First-principles data

CoNiSi$_{2}$ [P4/mmm]
functional: PBE
bulk resistivity × MFP, basal plane: 8.208 10⁻¹⁶ Ω m²
ρ$_{0}$ × λ (∥ c): 10.56 10⁻¹⁶ Ω m²